Computed values

α-cristobalite SiO2(101) with 4.9 F per nm², etch step (*O)3SiF + F(g) → (*O)2SiF2 + *O• (F• breaking the Si-O back bond, from the Si side), 1.63 nm² cell by rev-vdW-DF2//r2SCAN+rVV10 (remark: not checked against measurements) → adsorption energy of the reactant in the initial state, negative when bound -0.54 eV, energy of the product relative to the separated reactants -1.13 eV
pristine Cu(110) surface, etch step NF3(g) → F (on 2 Cu) + NF2 (on 2 Cu) (NF3 breaking its N-F bond), surface area of 1.08 nm² per cell by rev-vdW-DF2//r2SCAN+rVV10 (remark: not checked against measurements) → adsorption energy of the reactant in the initial state, negative when bound -0.17 eV, energy of the product relative to the separated reactants -2.36 eV
Si(100)-(2×1):H with one H per dimer atom, etch step (*Si)2(*SiH)SiBr + H2O(g) → (*Si)2SiBr(OH) + *SiH2 (H2O breaking the Si-Si dimer bond), simulation cell of 1.18 nm² by r2SCAN+rVV10 (remark: not checked against measurements) → energy of adsorption before reaction (negative = favourable) -0.29 eV, energy change on forming the product from the separated reactants -0.81 eV
(2×1)-reconstructed Si0.5Ge0.5(100) surface with each dimer atom terminated by one hydrogen atom, etch step (*Si)Si(OH)3 + H2O(g) → *SiH + Si(OH)4(g) (H2O breaking the last Si-Si back bond; once the site has reacted with 2 H2O), site: Si, initial bonds (Å): O 1.63, O 1.64, O 1.65, Si 2.36, bond broken: 2.36 Å, cell area: 1.22 nm² by r2SCAN+rVV10 (remark: not checked against measurements; one random arrangement of the alloy) → energy of adsorption before reaction (negative = favourable) -0.49 eV